First-principles data

1. RbPtO₆I (#149): TPSSh calculated energy gap 3.1 eV
2. K4NiPtSe4 (Cm): GW (G₀W₀@r²SCAN) calculated energy gap 1.7 eV
3. HfFeCoSi (#93): HLE17 calculated energy gap 0.0 eV
4. Al₂NP (#160), at 8 GPa: LC-ωPBE (remark: doubtful) calculated energy gap 5.1 eV
5. MgZnSe₂ (#43): CAM-B3LYP calculated energy gap 5.6 eV
6. Sr₂LiZn₂Sb₃ (#194), at 0.5 GPa: GGA-PBEsol calculated energy gap 0.0 eV
7. C₃₄H₃₀N₄S₂ (#2): r²SCAN+D4 calculated energy gap 0.3 eV
8. Rb₂PbSb₂ (#72): HSE calculated energy gap 0.9 eV
9. MgFeSn (#129), spins parallel: BLYP calculated energy gap 0.0 eV
10. Sr₆IrO (#162), +0.8% uniaxial strain along [0001]: r²SCAN calculated energy gap 0.0 eV
11. In₂SnF₄ (#139), on the lattice of In2PbF4: GW (G₀W₀@PBEsol) calculated energy gap 2.2 eV
12. C₇H₇NO₃Se (#2): B3PW91 calculated energy gap 3.3 eV